First-principles data

At the HSE06 hybrid DFT level, AgGaGeSe4 [No. 82] shows a volume of 25.7 Å³ per atom.
At the PBEsol+SOC level, a 2D form of UNI shows an ionization potential of 3.91 eV.
According to HSE06+D3(BJ), NbPtS2Se2 [No. 6] has a theoretical band gap of 0.00 eV.
According to r2SCAN meta-GGA, LuOs2Ge2 [No. 139] has a density of states within about 0.2 eV of the Fermi level of 0.585 states/eV per atom, a shear modulus (Hill average) of 65.10 GPa, a Young's modulus (Hill average) of 173.2 GPa, an elastic constant C11 of 250.2 GPa, an elastic constant C12 of 119.0 GPa and an elastic constant C13 of 133.1 GPa.
At the HSE06 hybrid DFT level, MnMoF6 [No. 194] shows a net magnetic moment of 0.88 μB per atom.
At the HSE06 hybrid DFT level, ZnMoF6 [No. 123] (ordered P4/mmm structure with 67% unlike-atom pairs) shows a theoretical band gap of 2.06 eV.
According to r2SCAN meta-GGA, LaCe5IrSe2 [No. 38] has a theoretical band gap of 0.00 eV.
At the r2SCAN meta-GGA level, Ba2Y2O5 [No. 14] (remark: doubtful: the cell's symmetry or starting geometry may have kept it from a lower structure) shows an onset of strong absorption (10 per μm) of 5.012 eV, a reflectance at 589 nm of 8.398 %, a refractive index at 589 nm of 1.816, a refractive index at 193 nm of 2.200 and an extinction coefficient at 193 nm of 0.761.
According to r2SCAN meta-GGA, Ta7Co [No. 200] ((001) biaxial strain, ε = +0.75%) has a density of 15.74 g/cm³, a mean distance to the nearest neighbour of 2.641 Å, a shortest distance from Co to its first shell of neighbours of 2.875 Å, a longest distance from Co to its first shell of neighbours of 2.906 Å and a strain normal to the (001) plane of -0.648 %.
At the HSE06+D3 level, Ga7AlS8 [No. 156] ((0001) biaxial strain, ε = +2%) shows a theoretical band gap of 2.16 eV.
At the HSE06 hybrid DFT level, tetragonal spinel ZnV2O4 (6 GPa) shows a net magnetic moment of 0.00 μB per atom.
At the PET-OMat-S (machine-learned potential) level, WTa3Co7Cu [No. 156] (remark: without LO-TO splitting) shows a highest zone-center phonon frequency of 367 cm⁻¹.